Calculated properties

r2SCAN+rVV10 gives the Sn4TeS3 (001) surface in Pm a surface energy σ of 0.26 J/m².

r2SCAN+rVV10 predicts that the AgCdGaTe3 (105) surface in I-42d (remark: perhaps lowered by a distortion) has a surface energy σ of 0.42 J/m².

DFT (r2SCAN) gives the stannite CuZn2GaS4 (102) surface a surface energy σ of 0.59 J/m².

DFT (r2SCAN) gives the Sc4In2O9 (0001) surface in P-3c1 a surface energy σ of 1.54 J/m².

DFT (r2SCAN) gives the K2NaH2IO6·4H2O (100) surface in P-1 a surface energy σ of 0.40 J/m².

DFT (r2SCAN) predicts that the (101) surface of HfCuSi in Pnma has a surface energy σ of 2.10 J/m².

DFT (r2SCAN) gives the epsilon-FeSi (110) surface in P2_13 a surface energy σ of 2.10 J/m².

DFT (r2SCAN) predicts that the (010) surface of B8O in Cm has a surface energy σ of 2.79 J/m².